Computed values

## wurtzite AlN, Ga_Al-Ti_Al complex, charge 0, spin 1/2, about C1 symmetry, nucleus: Ti with 4 N at 1.96 to 2.05 Å, part of the defect and with the most spin
hybrid DFT (HSE06) results
remark: transition-metal guests' couplings missed their lab check; the orbital term is left out, and may be large
A_dip(⁴⁷Ti) (A∥ = A_iso + 2A_dip): 14.8 MHz

## beta-Ga2O3 (C2/m), Ti on Ga's site next to interstitial H, charge +1, spin 1/2, on the Ga site with 6 O at a mean 2.00 Å, about C1 symmetry, nucleus: Ti with 6 O at 1.95 to 2.21 Å, part of the defect and with the most spin
DD-PBE0 on HSE06 geometries results
remark: transition-metal guests' couplings missed their lab check; the orbital term is left out, and may be large
A_dip(⁴⁷Ti) (A∥ = A_iso + 2A_dip): 17.9 MHz